K3Cr2VSe6 (C2/m) by r2SCAN meta-GGA → distance to the convex hull 13 meV per atom, cohesive energy 3.59 eV/atom, density ρ 4.36 g cm⁻³
LiCuInF6 (P4_2nm) by r2SCAN meta-GGA → net magnetic moment μ 0.00 μ_B/atom
TmCuSi (P6_3/mmc) by r2SCAN meta-GGA → optical reflectivity R at 450 nm 33 %, optical reflectivity R at 550 nm 56 %, optical reflectivity R at 633 nm 64 %, optical reflectivity R at 650 nm 63 %
Mo5Mn5Si6 (Amm2) by r2SCAN meta-GGA → net magnetic moment μ 0.82 μ_B/atom
NpZr3N6 (R-3) by r2SCAN meta-GGA → mean net atomic charge of Np from Bader analysis 2.37 e, mean net atomic charge of Zr from Bader analysis 2.39 e, mean net atomic charge of N from Bader analysis -1.59 e
K2PbIn2O6 (C2/m) by r²SCAN shifted to the HSE06 gap → refractive index in the long-wavelength limit 1.89, high-frequency dielectric constant ε∞ 3.56, refractive index at 589 nm 1.94, double refraction at long wavelengths 0.116, 589 nm birefringence 0.128, V-number 20
ordered Cd0.5Zn0.5GeP2 (I-4) by r2SCAN meta-GGA → bulk modulus 79 GPa
SrCrMnP2 (I-4m2) by r2SCAN meta-GGA → electric field gradient Vzz at P 2.20 ×10²¹ V/m², P-site field-gradient asymmetry parameter 0.18